{"compound": "Pd(111) (clean surface)", "system": "ordered monolayer of the phosphonic acid C12H27O3P (R-PO(OH)2 → RPO3H* + ½ H2, R = dodecyl), 3.81 molecules per square nanometre, with 1 in the computational cell", "method": "r²SCAN+rVV10 on rev-vdW-DF2 geometries", "remark": "not checked against measurements; r2SCAN+rVV10's magnetism here may be an artefact", "energy change per molecule on reaction of the gas with the uncoated surface (negative if energy is released) [eV]": -2.22, "bare-substrate work function [eV]": 5.33}
{"compound": "the reaction Ru(EtCp)(dmpd)* → Ru(CH3C(CH)CHC(CH2)CH3)(EtCp)* + H* on Ru(10-15) precovered with 5.9 CO per nm²", "system": "1.69 nm² cell, dmpd: 2,4-dimethylpentadienyl", "method": "rev-vdW-DF2", "remark": "the barrier may be too high, as the path starts above the reactants' lowest state", "length of the breaking C-H bond in the transition state [Å]": 1.53, "ν_imag of the transition state (magnitude, slab frozen) [cm-1]": 825, "q_Bader(ads) at the TS [e]": 0.29, "ZPVE correction to the forward barrier height [eV]": 0.02}
{"compound": "3C-SiC", "space_group": "F-43m", "system": "C on Si's site next to O on C's site, 3C polytype, charge +1, spin 1/2, about C3v symmetry, nucleus: C with 4 Si at 1.88 to 1.89 Å, 4.4 Å from the atom with the most spin, mean of 3 alike", "method": "r²SCAN on HSE06 geometries", "atomic spin population (Voronoi partitioning) [electrons]": 0.013}
{"compound": "hydroxylated α-Al2O3(0001), with 15.3 bridging OH per nm²", "system": "O atom (in C4FeO4; bonded to C; 2.7 Å above the adsorbate-free surface's top heavy atom; one of 2 alike) of the adsorbed product of the step Fe(CO)5 → Fe(CO)4* + CO, coverage 0.73 per nm²", "method": "r²SCAN ΔSCF on r²SCAN+rVV10 geometries", "remark": "not checked against measurements; the product may have lower forms; less sure, as electrons probably drifted into a level that the hole pulls down", "ΔBE O 1s vs. gaseous Fe(CO)₅ reference averaged over 5 O atoms bonded to C [eV]": -2.13, "screening contribution to the O 1s CLS with respect to O bonded to C in Fe(CO)₅(g), averaged over 5 such reference atoms [eV]": -0.93}
{"compound": "bare Mo₂N(001) in its β phase", "system": "ordered monolayer of the phosphonic acid C4H11O3P (R-PO(OH)2 → RPO3H* + ½ H2, R = butyl), 3.69 molecules per square nanometre, with 2 in the computational cell", "method": "BEEF-vdW on rev-vdW-DF2 geometries", "remark": "this kind of calculation missed its lab check; r2SCAN+rVV10's magnetism here may be an artefact; such changes were mostly too negative; protons moved, so the layer isn't quite the equation's product", "work function change upon coating [eV]": -0.87}
{"compound": "an As vacancy near the interface of HfO2 on GaAs(110)", "system": "5.0 Å into the GaAs from interface 1, the upper (110) face of GaAs against HfO2, at a site bonded to 4 Ga", "method": "HSE06", "remark": "one site in one model", "total spin magnetic moment (q = +1) [μB]": 0.00, "minimum Ga–Ga distance across the vacancy (q = +1) [Å]": 2.87}
{"compound": "the gas-phase silylation Zr(N(CH3)2)4 + Si2H6 → Zr(N(CH3)2)3(SiH3) + SiH3N(CH3)2", "method": "transition-state theory with Eckart tunneling on PW6B95-D3(BJ)//ωB97X-D3(BJ)", "remark": "not checked against measurements", "log10 rate constant (cm3 molecule-1 s-1, 100 °C, high-P limit)": -21.2, "log10 rate constant (cm3 molecule-1 s-1, 200 °C, high-P limit)": -20.1, "log10 rate constant (cm3 molecule-1 s-1, 300 °C, high-P limit)": -19.4, "log10 rate constant (cm3 molecule-1 s-1, 400 °C, high-P limit)": -18.8}
{"compound": "cubic scandium trialuminide", "space_group": "Pm3̄m", "system": "Os diffusion by exchange with a vacancy, substituting for Al, as a complex with a vacant Al site", "method": "PBEsol on r²SCAN geometries", "remark": "the same calculation in r2SCAN missed its lab check", "Ea for diffusion at constant cv [eV]": 2.30}
{"compound": "the aqueous conversion of [Ti(HPO4)2(OH)2(H2O)]²⁻ (distorted octahedral, singlet, ligand bound by 3 phosphoryl O, protonated at phosphoryl O ×2) to [Ti(HPO4)2(OH)2]²⁻ (trigonal bipyramidal, singlet, ligand bound by 3 phosphoryl O, protonated at phosphoryl O ×2)", "system": "balanced by liquid water; ligand, in any protonation state: phosphate", "method": "PBE0-D3(BJ)/SMD//B3LYP-D4 with no outer waters", "remark": "not checked against measurements", "standard Gibbs energy difference (products − reactants) at 25 °C [kJ/mol]": -6.4}
{"compound": "amorphous Ga-Zn oxide (Ga:Zn = 1:2)", "system": "Ga atom (neighbours O at 1.89, 1.96, 1.98 and 2.08 Å; H at 1.63 Å; nearest metal Ga at 2.96 Å; 1.63 Å from the defect) at an O vacancy with one H 3.9 Å away (charge -1; as H on metal; the missing O was bonded to 1 Ga and 3 Zn; the metals nearest to the vacant site are Zn at 1.5 Å, Zn at 1.6 Å, Zn at 1.8 Å, Zn at 2.0 Å and Zn at 3.3 Å)", "method": "HSE06 ΔSCF on r²SCAN geometries", "remark": "not checked against measurements; a learned potential made the glass; metals trap two of the electrons, and in HSE06 such forms are almost never as stable as charge +1; without the cell's charged background, about 0.2 eV higher per unit of positive charge", "Ga 2p XPS binding energy shift vs. the mean over Ga atoms in the defect-free film [eV]": 0.02}
{"compound": "Si–O bond cleavage in the silicon oxynitride cluster model Si(NH₂)(OH)₂-OSiH₃ by H₃PO₄ together with H₃O⁺ in aqueous solution", "system": "associative alternative to the most favorable pathway found, 1 M etchant as a preformed complex, 3 added explicit waters", "method": "LC-ωPBE-D3(BJ)/SMD//B3LYP-D4", "remark": "this method missed its lab check", "Gibbs free energy of activation ΔG‡ at 25 °C for the greatest climb from the reactants or any previously reached minimum [kJ/mol]": 54.2}
{"compound": "cubic diamond (carbon)", "system": "substitutional vanadium, defect charge 0, total spin 1/2, point symmetry close to D2d", "method": "r²SCAN on HSE06 geometries", "sum of C atomic spin populations [electrons]": 0.13, "sum of V atomic spin populations [electrons]": 0.87}
{"compound": "step in which adsorbed Ti(CH₃)₂ and adsorbed H react to give adsorbed Ti(CH₃) and adsorbed CH₄ on Si/Ti-terminated Ti₅Si₃(0001)", "method": "r²SCAN+rVV10//rev-vdW-DF2", "remark": "this method puts whole depositions too far uphill; run without spin, with rev-vdW-DF2's change with spin added; the program warned about an electronic state", "energy change of the surface reaction, each species adsorbed on its own [eV]": 1.42}
{"compound": "amorphous indium zinc oxide with an atomic In:Zn ratio of 1:2", "system": "Zn atom (bonded to 4 O; 3.98 Å from the defect) at an O vacancy (charge +2; the missing O was bonded to 4 Zn; nearest metals Zn at 2.0 Å, Zn at 2.1 Å, Zn at 2.3 Å, Zn at 2.5 Å and Zn at 3.5 Å)", "method": "HSE06 on r²SCAN geometries", "remark": "such values missed their lab check; a learned potential made the glass; includes a lasting rearrangement of the glass; the sign means little, as η is near 1", "nuclear quadrupole coupling constant C_Q of ⁶⁷Zn [MHz]": 17.9}
{"compound": "the aqueous cleavage of the Si-Ge bond of SiF3-Ge(SiH3)3 (a cluster model of SiGe) by OH⁻", "system": "3 further explicit waters, etchant at 1 mol/L, associative path", "method": "LC-ωPBE-D3(BJ)/SMD//B3LYP-D4", "remark": "this method missed its lab check", "G(product complex) − G(separated reactants) at 25 °C [kJ/mol]": -145.8}
{"compound": "hydroxylated monoclinic HfO2(-111), with 2.3 terminal OH and 2.3 bridging OH per nm², then modified (OH replaced by Cl: 3.1 per nm²)", "system": "recoil ejection of HfCl from the surface, kick along the outward normal to the group HfCl as a whole with ligands that it shared with its neighbours, which has 6 Hf-O, 1 Hf-Cl and 1 Cl-Hf bonds to the surface and whose Hf lies 2.51 Å below the highest atom, 1.31 nm² cell at 0 K", "method": "RPBE on r²SCAN geometries", "remark": "not checked against measurements", "single-point removal energy of neutral HfCl with no geometry optimization [eV]": 18.85}